formula, case, theory, remark, mean phonon-defect scattering rate from the mass change alone (0.5 THz) [ns⁻¹], mean phonon-defect scattering rate from the mass change alone (1 THz) [ns⁻¹], mean phonon-defect scattering rate from the mass change alone (1.5 THz) [ns⁻¹], mean phonon-defect scattering rate from the mass change alone (2 THz) [ns⁻¹], mean phonon-defect scattering rate from the mass change alone (3 THz) [ns⁻¹]
cubic zinc(II) selenide, "antimony atom occupying a zinc lattice site (Sb_{Zn}), q = +1, n_def = 1 × 10²⁰ cm⁻³, no scattering by free carriers", r²SCAN + T-matrix and Boltzmann transport, this method missed its lab check on dopants that give free carriers, 0.014, 0.42, 8.5, 21, 12